Simulation summary

[r2SCAN] a Ge vacancy near the interface of SiO2 on Si0.5Ge0.5(001) strained to Si, 6.2 Å into the Si0.5Ge0.5 from interface 2, at a site bonded to 2 Ge + 2 Si (remark: one site in one model; one charge is only metastable; not converged with the cell's size; the same calculation in HSE06 missed its lab check): transition level above valence band of Si0.5Ge0.5 (+1/0) = -0.39 eV, transition level above valence band of Si0.5Ge0.5 (0/-1) = -0.02 eV